First-principles data

Compound, Space group, Functional, Formation energy [eV per atom]
cubic Sr4P6N12S, I-43m, r2SCAN meta-GGA, -1.1